Calculated properties

Cs3Ag2Cl2Br3 (I4/mmm) by optB88-vdW -> formation enthalpy -1.53 eV/atom
indium gallium aluminum nitride (In2GaAl2N5) (Imm2) by PBEsol -> formation enthalpy -0.64 eV/atom
cadmium zinc lead arsenide (CdZnPb2As4) (I-4) by PET-OMat-S (machine-learned potential) -> formation enthalpy 0.00 eV/atom
MgHfIrZn (F-43m) by SevenNet-0 (machine-learned potential) -> formation enthalpy -0.52 eV/atom
V4CP2N (P-3m1) by r2SCAN+SOC (remark: doubtful: it includes the strain energy of another functional's geometry) -> formation enthalpy -0.90 eV/atom
Ge2Se3 (R-3m) by vdW-DF-cx (remark: doubtful: it includes the strain energy of another functional's geometry) -> formation enthalpy -0.24 eV/atom
Hf2Ti2CN3 (Cmmm) by HSE06 (remark: doubtful: it includes the strain energy of another functional's geometry) -> formation enthalpy -1.59 eV/atom
Hf-Ta-V compound Hf3Ta5V4 (I4mm) by r2SCAN -> formation enthalpy 0.10 eV/atom